Calculated properties

## Cr1 Mn5 V4 in #123
r²SCAN results
3d orbital population per V atom (occupied states): 3.9
DOS-weighted average of E − EF over occupied V 3d states: -1.88 eV
3d orbital population per Cr atom (occupied states): 5.0
DOS-weighted average of E − EF over occupied Cr 3d states: -2.72 eV
3d orbital population per Mn atom (occupied states): 5.7
DOS-weighted average of E − EF over occupied Mn 3d states: -2.64 eV

## Sc2CuSi2 in C2/m
r²SCAN results
magnetic moment: 0.1 μB per atom

## C13H16ClN3O2S in #2
r²SCAN+rVV10 results
2p orbital population per C atom (occupied states): 2.7
occupied C 2p band center relative to the valence band maximum: -5.27 eV
1s orbital population per H atom (occupied states): 0.6
occupied H 1s band center relative to the valence band maximum: -6.08 eV
2p orbital population per O atom (occupied states): 4.9
occupied O 2p band center relative to the valence band maximum: -3.84 eV

## Cd1 Cs2 F6 Na1 in #225
r²SCAN results
magnetization: 0.066 T
spin polarisation P(EF): -100 %

## Al1 B2 Li3 O6 in #2
HSE results
calculated band gap Eg: 6.9 eV

## Li1 Na1 Pa1 Te3 in #63
r²SCAN+rVV10 results
magnitude of ms(Pa) with SOC: 0.98 μB

## Hf2 Rh3 Sc2 in #166
r²SCAN results
λ at the reflectance dip: 440 nm
R at the reflectance dip: 35 %

## SrFeTeO6 in P-31c
r²SCAN+U results
shear modulus μ: 44.8 GPa
E-modulus: 117 GPa
Poisson's ratio: 0.30
theoretical density: 4.92 g/cc
bulk modulus: 92.5 GPa
universal anisotropic index: 1.1

## As1 S2 in #12
r²SCAN+rVV10 results
dE_g/dP: 18.6 meV/GPa
calculated derivative of the band gap with respect to ln V: -0.43 eV
calculated dE_g^dir/d ln V: 2.58 eV
bulk modulus: 23.1 GPa

## Ag14AuSn in Amm2
r²SCAN results
E_f: 0.0 eV atom⁻¹

## Cs3 Pu1 S6 Sc2 in #12
r²SCAN+rVV10 results
E_f: -2.0 eV atom⁻¹

## In2 La1 Sc1 in #123
r²SCAN results
shear modulus μ: 24.2 GPa
E-modulus: 63.8 GPa
Poisson's ratio: 0.32
theoretical density: 6.49 g/cc
bulk modulus: 58.2 GPa
universal anisotropic index: 6.4